DFT results

crystal & space group & case & functional & remark & result & experimental value \\
\hline
PbMg8Si7F48 & #148 & (0001) face & r²SCAN & may be polar & surface formation energy 1.12 J/m^2 & - \\
Mg2HfTe4 & #91 & Ag_i & r2SCAN+rVV10 & may include the filling of a band & Ag binding energy (one added atom) -0.80 eV & - \\
Hf2W3Al & #194 & (0001) face & r²SCAN & - & E_vac − EF 3.91 eV & - \\
CaMg2AlN3 & #186 & - & r2SCAN+rVV10 & - & B0 120 GPa & - \\
NdSmO2Br2 & #51 & - & r2SCANh & - & E_f -3.24 eV/atom & - \\
GeSiAs & #12 & - & r2SCAN+rVV10 & - & net spin moment 0.00 μB/atom & - \\
Mg2Zr5O12 & #2 & - & r²SCAN & - & calculated density 5.26 g cm⁻³; signed distance to the hull of all other phases (positive above) 33 meV/atom; atomization energy per atom 7.02 eV/atom & - \\
Mg3Ni20B6 & Fm-3m & (111) surface & RPBE & - & C adsorption energy (RPBE) 2.23 eV; O adsorption energy (RPBE) -0.37 eV; DFT-RPBE ΔΔE_ads(C − O) 2.61 eV & - \\
ThHfZrN4 & #36 & (130) face & r²SCAN & - & surface formation energy 1.31 J/m^2 & - \\
CuSb & #194 & - & r²SCAN & - & E_f 0.04 eV/atom & - \\
BiBTeO5 & #2 & - & r²SCAN & - & calculated density 5.98 g cm⁻³; signed distance to the hull of all other phases (positive above) 135 meV/atom; atomization energy per atom 4.64 eV/atom & - \\
Ba2Au2Ge & #71 & (010) face & r²SCAN & - & E_vac − EF 3.08 eV & - \\
K2Zn2ThSe3S2 & #63 & - & HSE & - & computed lowest direct bandgap 2.23 eV; computed Eg^SOC 2.19 eV & - \\
Cs4Li3TaAs4 & #121 & - & r2SCAN+rVV10 & - & calculated density 4.91 g cm⁻³; signed distance to the hull of all other phases (positive above) -67 meV/atom; atomization energy per atom 3.15 eV/atom & - \\
AlB2-type tantalum diboride & #191 & - & r²SCAN & - & calculated density 12.30 g cm⁻³; signed distance to the hull of all other phases (positive above) 65 meV/atom; atomization energy per atom 7.46 eV/atom; DOS(EF) 0.31 per eV per atom & density 12.6 g/cm³ (298 K), cohesive energy 502.9 kcal/mol (derived from formation enthalpy at 298 K) \\
NaGdTi16Ge14O48 & #146 & - & r2SCAN+U+rVV10 & - & calculated density 4.25 g cm⁻³; signed distance to the hull of all other phases (positive above) 127 meV/atom & - \\
Ti2Si2O7 & #12 & - & r2SCANh & - & maximum atomic magnetic moment μ_max 0.70 Bohr magnetons; net magnetization 0.00 T; min(E_non-FM) − EFM -4 meV per magnetic atom & - \\
rock-salt barium selenide & #225 & - & PBE0 & - & bandgap calculated with the PBE0 hybrid functional 3.51 eV & band gap 3.42 eV (NaCl structure, 2 K, indirect, X-Gamma) \\
NiGaSn & #216 & - & r²SCAN & - & B0 109 GPa & - \\
CsKNa2Li12Si4O16 & I4/m & - & r²SCAN & - & net spin moment 0.00 μB/atom & - \\
thallium(I) sulfide & #194 & (0001) face & r2SCAN+rVV10 & - & ionisation energy 4.34 eV & - \\
LiMgSbO4 & #82 & - & r²SCAN & - & B0 110 GPa & - \\
NaBiTiO4 & #14 & (100) face, against: CdTe & HSE06, as a correction to r2SCAN+rVV10 & - & HSE06 ionisation potential (IP) 5.58 eV; HSE06 electron affinity 1.64 eV & - \\
ordered Sr0.25Ca0.75Zr4C3N2 & #166 & - & r²SCAN & - & atomic volume 13.3 Å3/atom & - \\
BaTi30Mo6N39 & #8 & - & r²SCAN & - & net spin moment 0.00 μB/atom & - \\
Pd2In3Sn & #224 & - & r²SCAN & - & net spin moment 0.00 μB/atom & - \\
Cs2Li7Sb3 & #160 & - & r2SCAN+rVV10 & - & E_f -0.66 eV/atom & - \\
lanthanum metaborate & #15 & - & r²SCAN & - & calculated density 4.20 g cm⁻³; signed distance to the hull of all other phases (positive above) 7 meV/atom; atomization energy per atom 6.93 eV/atom & density 4.18 g/cm³ (monoclinic, single crystal) \\
Sc2Rh3Ga9 & #15 & (023) face & r²SCAN & - & surface formation energy 1.49 J/m^2 & - \\
RhSiTe & #14 & - & r2SCAN+rVV10 & - & calculated density 7.50 g cm⁻³; signed distance to the hull of all other phases (positive above) 11 meV/atom; atomization energy per atom 4.94 eV/atom & - \\
Cs3C14 & #2 & (001) face, terminated at a different atomic plane & r2SCAN+rVV10 & - & surface formation energy 0.18 J/m^2 & - \\
TaRe & #221 & (211) face & r²SCAN & - & E_vac − EF 4.11 eV & - \\